Computed values

When Hf on Zn's site in Zn4SeS3 (P-43m) (an ordered alloy) is calculated with DD-RSH-CAM, the distance from the Hf atom to its nearest neighbour, S (charge +2) is 2.40 Å, the displacement of the Hf atom from the lattice site (charge +2) is 0.03 Å, the distance from the Hf atom to its nearest neighbour, S (charge +1) is 2.45 Å, the displacement of the Hf atom from the lattice site (charge +1) is 0.07 Å, the distance from the Hf atom to its nearest neighbour, S (charge 0) is 2.41 Å and the displacement of the Hf atom from the lattice site (charge 0) is 0.42 Å.